{"formula": "wurtzite gallium mononitride", "sg": "P63mc, No. 186", "case": "pair made of an oxygen dopant on a nitrogen site and a gallium vacancy (O_N–V_Ga), M_tot = 1 μ_B at q = +1, M_tot = 2 μ_B at q = 0", "xc": "HISS", "remark": "the spin is unsure; may be a broken-symmetry spin state; such values missed their lab check", "E_em for electron capture at q = +1 (vertical, if radiative) [eV]": 1.99, "vertical absorption energy for exciting an electron from the defect at charge 0 to the conduction band [eV]": 3.44, "E_em for hole capture at q = 0 (vertical, if radiative) [eV]": 0.62, "vertical hole photoionization energy of the defect in charge state +1 [eV]": 2.07}
{"formula": "monoclinic hafnium(IV) oxide", "sg": "P21/c, No. 14", "case": "pair made of a sulfur dopant on an oxygen site and a hydrogen interstitial (S_O–H_i), O site type: 3 × Hf at mean 2.08 Å, spin polarization 0 μB at q = +1 and 1 μB at q = 0", "xc": "DD-r2SCAN", "remark": "one charge is never the lowest (negative U)", "ΔQ (+1/0) [amu^½ Å]": 2.61, "largest atomic displacement between the +1 and 0 charge states [Å]": 0.20}